a bilayer of α-In2Se3-type Ga2Te3 (fourfold side down) on α-In2Se3-type Ga2Te3 (fourfold side up) midway between AcBbA BaAcB and AcBbA CbBaC stacking (sites lettered from the bottom, anions in capitals) was studied in rev-vdW-DF2 (remark: not checked against measurements; rough, as the gap is nearly or fully closed; a layer's own planes slip at some shifts, so it may keep its form only by symmetry; sensitive to the choice of valence shells), where its energy relative to AcBbA BaAcB stacking equals 16.99 meV per unit cell and its interlayer spacing d (between the facing atomic planes) equals 3.548 Å.

Within r2SCAN+rVV10, a bilayer of α-In2Se3-type In2Te3 (fourfold side down) on α-In2Se3-type In2Te3 (fourfold side up) in AcBbA AcCbA stacking (site order: bottom to top, uppercase = anion) (remark: not checked against measurements) is found to have an energy relative to AcBbA BaAcB stacking of 101.13 meV per unit cell and an interlayer spacing d (between the facing atomic planes) of 4.259 Å.